Simulation summary

* tetragonal PbSeO₄ (space group I4₁/a, No. 88): r²SCAN shifted to the HSE06 gap refractive index at 589 nm (across c) 2.07, refractive index at 589 nm (along c) 2.05 [measured: PbSeO4 (P21/c): refractive index = 1.96 (at 589 nm, least principal value); PbSeO4 (kerstenite): refractive index = 1.97 (at 589 nm, middle principal value)]
* hexagonal Ti₂AlO (space group P6₃/mmc, No. 194): DFT-r2SCAN absorption of a small sphere in water (400 to 700 nm) 15 μm²/μm³, absorption of a small sphere in water (700 to 1350 nm) 4.3 μm²/μm³